{"formula": "4H-silicon carbide", "case": "palladium replacing silicon (PdSi), on the hexagonal site of Si, net spin 1 μB at charge +1 and 2 μB at charge 0", "xc": "HSE06 + one-dimensional multiphonon theory", "remark": "from an extrapolated curve; other routes probably dominate; such values missed their lab check badly, and real capture can be far faster", "direct multiphonon hole capture cross-section at 300 K, charge state 0 [cm²]": 1.3e-17, "direct multiphonon hole capture cross-section at 150 K, charge state 0 [cm²]": 1.2e-17, "direct multiphonon hole capture cross-section at 450 K, charge state 0 [cm²]": 2e-17, "Cp (300 K, direct multiphonon capture, defect charge q = 0 before capture) [cm³/s]": 1.2e-10, "thermal activation energy of σp near 300 K, hole capture by the defect in charge state 0 [eV]": 0.02}
{"formula": "monoclinic hafnium oxide", "sg": "P21/c", "case": "interstitial ruthenium atom (Ru(i)), net spin 1 μB at charge -1 and 0 μB at charge -2", "xc": "DD-r2SCAN + one-dimensional multiphonon theory with HSE06 coupling", "remark": "one charge is never the lowest (negative U); such values missed their lab check badly, and real capture can be far faster", "electron trapping cross-section at 300 K, direct multiphonon mechanism, trap charge -1 before capture [cm²]": 3.1e-18}
{"formula": "beta-silicon nitride", "case": "arsenic replacing nitrogen (AsN), on the N site with 3 Si neighbours at a mean 1.74 Å, net spin 0 μB at charge -2 and 1 μB at charge -3", "xc": "HSE06 + one-dimensional multiphonon theory", "remark": "it has rearranged away from the named sites; one charge is never the lowest (negative U); the repulsion is overstated; such values missed their lab check badly, and real capture can be far faster", "electron trapping cross-section at 300 K, direct multiphonon mechanism, trap charge -2 before capture [cm²]": 1e-21, "electron trapping cross-section at 150 K, direct multiphonon mechanism, trap charge -2 before capture [cm²]": 4.5e-24, "electron trapping cross-section at 450 K, direct multiphonon mechanism, trap charge -2 before capture [cm²]": 1.1e-20, "electron capture coefficient Cn at 300 K by direct multiphonon capture, initial charge state -2 [cm³/s]": 1.4e-14, "activation energy of the electron capture cross-section near 300 K, charge state -2 [eV]": 0.17}
{"formula": "wurtzite GaN", "sg": "P63mc", "case": "Li on Ga's site, net spin 3 μB at charge +1 and 2 μB at charge 0", "xc": "DD-r2SCAN + one-dimensional multiphonon theory with HSE06 coupling", "remark": "the same atoms are lower as another defect; the spin is unsure; the carrier changes its orbital on the way; from an extrapolated curve; such values missed their lab check badly, and real capture can be far faster", "direct multiphonon hole capture cross-section at 300 K, charge state 0 [cm²]": 1.5e-14}
{"formula": "diamond cubic silicon", "sg": "Fd-3m", "case": "gold–antimony complex (AuSi–SbSi), net spin 2 μB at charge 0 and 1 μB at charge -1", "xc": "r2SCAN + one-dimensional multiphonon theory with HSE06 coupling", "remark": "the spin is unsure; the carrier changes its orbital on the way; from an extrapolated curve; such values missed their lab check badly, and real capture can be far faster", "electron trapping cross-section at 300 K, direct multiphonon mechanism, trap charge 0 before capture [cm²]": 4.1e-16}
{"formula": "IGZO (InGaZnO4)", "sg": "P2/m", "case": "oxygen monovacancy (VO), with its cations ordered, on the O site with 3 In + 1 Zn neighbours at a mean 2.12 Å, net spin 1 μB at charge +1 and 0 μB at charge 0, in a metastable form at charge 0", "xc": "r2SCAN + one-dimensional multiphonon theory with HSE06 coupling", "remark": "one charge is never the lowest (negative U); one vibration describes it poorly; near or past the s-wave limit, so it only shows fast capture; such values missed their lab check badly, and real capture can be far faster", "electron trapping cross-section at 300 K, direct multiphonon mechanism, trap charge +1 before capture [cm²]": 1.5e-13}
{"formula": "β-gallium oxide", "sg": "C2/m", "case": "nitrogen replacing oxygen (NO), on the O site with 3 Ga neighbours at a mean 1.91 Å, net spin 1 μB at charge +2 and 0 μB at charge +1, in a metastable form at charge +1", "xc": "HSE06 + one-dimensional multiphonon theory", "remark": "the host also self-traps holes; from an extrapolated curve; the repulsion is overstated; such values missed their lab check badly, and real capture can be far faster", "direct multiphonon hole capture cross-section at 300 K, charge state +1 [cm²]": 4.5e-20, "direct multiphonon hole capture cross-section at 150 K, charge state +1 [cm²]": 1.5e-21, "direct multiphonon hole capture cross-section at 450 K, charge state +1 [cm²]": 2.1e-19, "Cp (300 K, direct multiphonon capture, defect charge q = +1 before capture) [cm³/s]": 2.7e-13, "thermal activation energy of σp near 300 K, hole capture by the defect in charge state +1 [eV]": 0.11}